Simulation summary

compound & symmetry & method & remark & formation energy referenced to the I4/mmm phases of MnPd$_4$Cu$_4$ and MnPd$_4$Ni$_4$ [meV/atom] \\
\hline
MnPd4Cu2Ni2 & Imm2 & HSE & doubtful: it includes the strain energy of another functional's geometry & 0.355 \\